Calculated properties

- AuAl (P3̄m1), 2/2 SL: WC V/N 17 Å³ per atom
- Al₄NAs₂P (P3m1): HSE V/N 19 Å³ per atom